First-principles data

TiMnS₄ (P2/m, monoclinic) by r2SCAN+rVV10 → shear modulus 21.1 GPa, Young's modulus 53.3 GPa, Poisson ratio 0.27, density 3.33 g/cm³, hydrostatic bulk modulus 30.3 GPa, universal anisotropy index 9.5
W₄TaSi₁₀ (I4/mmm, tetragonal) by r²SCAN → shear modulus 193 GPa, Young's modulus 451 GPa, Poisson ratio 0.17, density 9.74 g/cm³, hydrostatic bulk modulus 225 GPa, universal anisotropy index 0.23